Computed values

r2SCAN predicts that ZnCaGe (P63/mmc, hexagonal) (r2SCAN structure) has a mean Fermi velocity of 4.33 ×10⁵ m/s.
RPBE//rev-vdW-DF2 gives atomic Br adsorbed on Si-terminated ZrSi2(021) (axes c < a < b) (remark: the same calculation in rev-vdW-DF2 missed its lab check on binding energies) a harmonic free energy of adsorption at 10 Pa (200 °C) of -1.93 eV, a harmonic free energy of adsorption at 10 Pa (300 °C) of -1.73 eV and a harmonic free energy of adsorption at 10 Pa (400 °C) of -1.52 eV.
HSE06 on r2SCAN geometries predicts that an O atom (bonded to 3 In and 1 Ga; to 2 In and 1 Ga without the defect; 2.86 Å from the defect) at interstitial H (charge -1; as H on metal; nearest metals In at 1.8 Å, In at 2.0 Å, Ga at 2.8 Å, Zn at 3.3 Å and Zn at 3.4 Å) in amorphous In-Ga-Zn-O (In:Ga:Zn = 4:2:3) (remark: such values missed their lab check; a learned potential made the glass; usually not the lowest form at this charge; includes a lasting rearrangement of the glass) has a quadrupole coupling C_Q of ¹⁷O of 3.31 MHz.
HSE06 (partly with r2SCAN force constants) + T-matrix and Boltzmann transport gives a substitutional Te impurity at the Sb site in zinc-blende gallium antimonide (charge +1, no free-carrier scattering, 1e20 defects/cm³) (remark: the same calculation in r2SCAN missed its lab check on dopants that give free carriers; the defect's scattering is probably a little low) a mean phonon-defect scattering rate from the force-constant change alone (0.5 THz) of 0.0054 ns⁻¹, a mean phonon-defect scattering rate from the force-constant change alone (1 THz) of 0.15 ns⁻¹, a mean phonon-defect scattering rate from the force-constant change alone (1.5 THz) of 3.0 ns⁻¹, a mean phonon-defect scattering rate from the force-constant change alone (2 THz) of 8.1 ns⁻¹ and a mean phonon-defect scattering rate from the force-constant change alone (3 THz) of 2.4 ns⁻¹.
HSE06 on r2SCAN geometries gives an In atom (neighbours O at 2.08, 2.09, 2.16, 2.18 and 2.45 Å; nearest metal Ga at 3.08 Å; 5.64 Å from the defect) at an O vacancy (charge +1; the missing O was bonded to 1 In, 1 Ga and 1 Zn; nearest metals In at 2.3 Å, Zn at 2.3 Å, Ga at 2.6 Å, Zn at 3.2 Å and Ga at 3.6 Å) in amorphous In-Ga-Zn-O (In:Ga:Zn = 1:3:2) (remark: a learned potential made the glass; it may ionize in a larger cell; this form is never the stable one in HSE06) a net s spin on the atom (in its PAW sphere) of 0.004 electrons, a net p spin on the atom (in its PAW sphere) of 0.000 electrons and a net d spin on the atom (in its PAW sphere) of 0.000 electrons.
B2GP-PLYP-D3(BJ)//ωB97X-D3(BJ) predicts that the gas-phase dissociative ionization e⁻ + GeMe3(iPr) → GeMe2(iPr)⁺ + CH3 + 2 e⁻ (remark: not checked against measurements) has a thermochemical threshold energy at 0 K of 9.54 eV.
r2SCAN gives H bound to the C vacancy in vanadium carbide (Fm-3m, cubic) (H next to 6 V) (remark: run without spin, though r2SCAN would give the crystal moments) a vibrational energy ħω of H in the fixed host (lowest of three modes) of 90 meV, a vibrational energy ħω of H in the fixed host (middle of three modes) of 90 meV and a vibrational energy ħω of H in the fixed host (highest of three modes) of 90 meV.
PBEsol ΔSCF on r2SCAN+rVV10 geometries predicts that a surface Ti atom (bonded to 5 N, and to O of the adsorbate; 0.1 Å below the adsorbate-free surface's top heavy atom) beside intact adsorbed HCOOH on clean TiN(100) slab (coverage 0.86 per nm²) (remark: its lab check passed, but had no case like this; at best metastable, as a reacted form is lower) has a core-level Ti 2p3/2 binding-energy shift (relative to the substrate's own line) of 0.15 eV.
HSE06 predicts that a Si dangling bond (backed by two C and one N) near the interface of nitrided SiO2 on 4H-SiC(11-20) (0.6 Å into the 4H-SiC from interface 1, total charge 0, reaction: Si-H + HCl → Si-Cl + H2) (remark: one path at one site in one model; not checked against measurements) has a forward barrier of 0.71 eV, a reverse barrier of 1.68 eV and a reaction energy (final less initial state) of -0.98 eV.
HSE06 predicts that an O vacancy with added 2 H near the interface of amorphous SiO2 on amorphous InGaZnO4 (model 2) (3.2 Å into the amorphous InGaZnO4 from interface 1) (remark: one site in one model; the passivant doesn't stay bonded at the defect; the defect moves or rebonds away from this site; an unsure charge correction; its depth differs with its charge; not checked against measurements) has a binding energy (positive if bound) relative to 2 free H atoms (Fermi level at the CBM of amorphous InGaZnO4) of 5.65 eV.
LAK on r2SCAN geometries predicts that an O atom (bonded to 3 In; 3.26 Å from the defect) at interstitial H (charge +1; as a hydroxyl; nearest metals In at 2.5 Å, In at 2.7 Å, Zn at 2.7 Å, In at 2.9 Å and In at 3.1 Å) in amorphous In-Ga-Zn-O (In:Ga:Zn = 10:1:1) (remark: such values missed their lab check; a learned potential made the glass) has a quadrupole coupling C_Q of ¹⁷O of 4.79 MHz.
r2SCAN+rVV10 predicts that polar Pca2₁ HfO2 with cation-site fractions of 6.25% Mg and 12.5% Ta (stress-free, one quasi-random Hf26Ta4Mg2O64 cell) has an effective coordination number of Ta of 6.5, a mean bond length of Ta of 2.040 Å, an effective coordination number of Hf of 6.7, a mean bond length of Hf of 2.125 Å, an effective coordination number of Mg of 6.1 and a mean bond length of Mg of 2.143 Å.